Computed values

| Crystal | Case | Functional | Remark | Result |
|---|---|---|---|---|
| ZnO:Lu (P63mc, [Lu] = 1.2×10²¹ cm⁻³, 2.78% of Zn sites) | neutral dopants arranged periodically, fixed undoped r2SCAN cell, without spin-orbit interaction | r2SCAN meta-GGA | the same calculation in HSE06 missed its lab check | shift of the absorption onset to higher energy on filling the rigid bands of the undoped host with as many electrons 1.353 eV; m*_e,opt of the undoped host in the RBA at matched carrier density 0.470 m₀; bare plasma energy for the same number of electrons in the rigid bands of the undoped host 1.86 eV |
| C2/m β-Ga2O3 with 8.33% Ta-for-Ga substitution (3.2×10²¹ dopants per cm³) | periodic neutral impurity centers, 6 O in the first coordination shell, pristine r2SCAN lattice vectors, non-SOC calculation | r2SCAN meta-GGA | the same calculation in HSE06 missed its lab check; dopant states pin the Fermi level, so the carrier count is an estimate | shift of the absorption onset to higher energy on filling the rigid bands of the undoped host with as many electrons 1.579 eV; m*_e,opt of the undoped host in the RBA at matched carrier density 0.528 m₀; bare plasma energy for the same number of electrons in the rigid bands of the undoped host 2.36 eV |
| Ge (Fd-3m) with Tl on 3.12% of the Ge sites (1.4×10²¹ cm⁻³) | periodic array of neutral dopants, at the undoped r2SCAN lattice, no spin-orbit coupling, conduction band edge taken at L | HSE06 on r2SCAN geometries | this method missed its lab check | shift of the absorption onset to higher energy on adding as many holes to the rigid bands of the undoped host 0.883 eV; optical effective mass m*_opt (undoped host, rigid bands, same hole concentration) 0.318 m₀; unscreened ħω_p (undoped host, rigid bands, same hole concentration) 2.44 eV |
| cubic In2O3 (Ia-3) doped with 1.9×10²¹ cm⁻³ Hf (6.25% of the In sites) | ordered array of neutral impurities, 6 nearest-neighbor O, pure host's r2SCAN lattice, local symmetry 2, spin-orbit coupling neglected | LAK on r2SCAN geometries | the same calculation in HSE06 missed its lab check; another form is close in energy, and other methods may prefer it | shift of the absorption onset to higher energy on filling the rigid bands of the undoped host with as many electrons 1.680 eV; m*_e,opt of the undoped host in the RBA at matched carrier density 0.463 m₀; bare plasma energy for the same number of electrons in the rigid bands of the undoped host 2.39 eV |
| Si-substituted R3m InGaZnO4 (In-site fraction 4%, dopant density 4.9×10²⁰ cm⁻³) | ordered uncharged dopants in a crystal with separate gallium and zinc layers, r2SCAN-optimized lattice of the undoped material, spin-orbit effects ignored | r2SCAN meta-GGA | the same calculation in HSE06 missed its lab check | shift of the absorption onset to higher energy on filling the rigid bands of the undoped host with as many electrons 0.794 eV; m*_e,opt of the undoped host in the RBA at matched carrier density 0.354 m₀; bare plasma energy for the same number of electrons in the rigid bands of the undoped host 1.38 eV |
| F-43m InP host with carbon incorporated at 3.7% of the phosphorus lattice positions (7.3×10²⁰ cm⁻³) | periodic doping, neutral charge state, lattice vectors held at pristine r2SCAN+rVV10 values, SOC off | TASK on r2SCAN geometries | the same calculation in HSE06 missed its lab check | blue shift of the absorption edge 0.138 eV; hole effective mass from the plasma frequency 0.513 m₀; bare plasma energy 1.40 eV |
| GaN:Te (P63mc, [Te] = 1.2×10²¹ cm⁻³, 2.78% of N sites) | neutral dopants arranged periodically, fixed undoped r2SCAN cell, without spin-orbit interaction | LAK on r2SCAN geometries | the same calculation in HSE06 missed its lab check | shift of the absorption onset to higher energy on filling the rigid bands of the undoped host with as many electrons 1.488 eV; m*_e,opt of the undoped host in the RBA at matched carrier density 0.460 m₀; bare plasma energy for the same number of electrons in the rigid bands of the undoped host 1.91 eV |
| Fd-3m Ge with [Bi_Ge] = 1.4×10²¹ cm⁻³ (3.12% of lattice sites) | periodically repeated neutral dopants, lattice constants fixed at the undoped r2SCAN values, no SOC, L-point conduction band edge | HSE06 on r2SCAN geometries | this method missed its lab check; the sampled k-points may miss some valleys | absorption-edge blueshift for the pristine host with as many added electrons and a uniform compensating background 0.553 eV; optical effective mass m*_opt of the dopant-free host with as many extra electrons and a uniform neutralizing background 0.201 m₀; bare plasma frequency ω_p of the dopant-free host with equally many electrons in jellium 3.07 eV |
| F-43m GaAs host with tin incorporated at 3.7% of the gallium lattice positions (8.1×10²⁰ cm⁻³) | neutral dopants arranged periodically, fixed undoped r2SCAN cell, without spin-orbit interaction | r2SCAN meta-GGA | the same calculation in HSE06 missed its lab check | shift of the absorption onset to higher energy on filling the rigid bands of the undoped host with as many electrons 0.826 eV; m*_e,opt of the undoped host in the RBA at matched carrier density 0.204 m₀; bare plasma energy for the same number of electrons in the rigid bands of the undoped host 2.34 eV |
| ZnO (space group P63mc) with 1.39% Si occupancy of the Zn sites (5.9×10²⁰ Si atoms per cm³) | neutral dopants arranged periodically, fixed undoped r2SCAN cell, without spin-orbit interaction | TASK on r2SCAN geometries | the same calculation in HSE06 missed its lab check | shift of the absorption onset to higher energy on filling the rigid bands of the undoped host with as many electrons 1.281 eV; m*_e,opt of the undoped host in the RBA at matched carrier density 0.460 m₀; bare plasma energy for the same number of electrons in the rigid bands of the undoped host 1.88 eV |
| InAs (F-43m) with Te on 3.12% of the As sites (5.6×10²⁰ cm⁻³) | periodic array of neutral dopants, at the undoped r2SCAN+rVV10 lattice, no spin-orbit coupling | TASK on r2SCAN geometries | the same calculation in HSE06 missed its lab check; the sampled k-points may miss some valleys | absorption-edge blueshift for the pristine host with as many added electrons and a uniform compensating background 1.363 eV; optical effective mass m*_opt of the dopant-free host with as many extra electrons and a uniform neutralizing background 0.261 m₀; bare plasma frequency ω_p of the dopant-free host with equally many electrons in jellium 1.71 eV |
| SnO2 (P42/mnm) with W on 4.17% of the Sn sites (1.1×10²¹ cm⁻³) | periodic array of neutral dopants, at the undoped r2SCAN lattice, no spin-orbit coupling | r2SCAN meta-GGA | the same calculation in HSE06 missed its lab check; dopant states pin the Fermi level, so the carrier count is an estimate | shift of the absorption onset to higher energy on filling the rigid bands of the undoped host with as many electrons 1.279 eV; m*_e,opt of the undoped host in the RBA at matched carrier density 0.377 m₀; bare plasma energy for the same number of electrons in the rigid bands of the undoped host 1.78 eV |
| GaN:Si (P63mc, [Si] = 2.7×10²¹ cm⁻³, 6.25% of Ga sites) | neutral dopants arranged periodically, fixed undoped r2SCAN cell, without spin-orbit interaction | LAK on r2SCAN geometries | the same calculation in HSE06 missed its lab check | shift of the absorption onset to higher energy on filling the rigid bands of the undoped host with as many electrons 2.174 eV; m*_e,opt of the undoped host in the RBA at matched carrier density 0.626 m₀; bare plasma energy for the same number of electrons in the rigid bands of the undoped host 2.46 eV |
| InGaZnO4:Zr (R3m, 25% substitution on the Ga site, [Zr] = 3.1×10²¹ cm⁻³) | ordered uncharged dopants in a crystal with separate gallium and zinc layers, r2SCAN-optimized lattice of the undoped material, spin-orbit effects ignored | HSE06 on r2SCAN geometries | this method missed its lab check | shift of the absorption onset to higher energy on filling the rigid bands of the undoped host with as many electrons 2.012 eV; m*_e,opt of the undoped host in the RBA at matched carrier density 0.637 m₀; bare plasma energy for the same number of electrons in the rigid bands of the undoped host 2.58 eV |
| InGaZnO4:Ge (R3m, 25% substitution on the Zn site, [Ge] = 3.1×10²¹ cm⁻³) | ordered uncharged dopants in a crystal with separate gallium and zinc layers, r2SCAN-optimized lattice of the undoped material, spin-orbit effects ignored | LAK on r2SCAN geometries | the same calculation in HSE06 missed its lab check | shift of the absorption onset to higher energy on filling the rigid bands of the undoped host with as many electrons 2.670 eV; m*_e,opt of the undoped host in the RBA at matched carrier density 0.780 m₀; bare plasma energy for the same number of electrons in the rigid bands of the undoped host 3.29 eV |
| Cl-doped SnO2 (P42/mnm, 1.56% of O sites substituted, 8.6×10²⁰ cm⁻³) | periodically repeated neutral impurities of C_2v symmetry, r2SCAN lattice of the pure host, spin-orbit coupling not included | HSE06 on r2SCAN geometries | this method missed its lab check; another form is close in energy, and other methods may prefer it | shift of the absorption onset to higher energy on filling the rigid bands of the undoped host with as many electrons 1.295 eV; m*_e,opt of the undoped host in the RBA at matched carrier density 0.361 m₀; bare plasma energy for the same number of electrons in the rigid bands of the undoped host 1.81 eV |